Calculated properties

An inhibitor layer of benzenethiol (bound by PhSH → C6H5S* + ½ H2) on clean Cu(111) surface (1.48 nm² cell) was studied in RPBE//r2SCAN+rVV10 (remark: r2SCAN+rVV10 missed its lab check on layers' densities and losses; the full layer is bonded otherwise than a lone molecule), where its ΔE per molecule added, θ = 4.7 → 5.4 nm⁻² equals 2.55 eV and its ΔE per molecule added, θ = 5.4 → 6.1 nm⁻² equals 6.55 eV.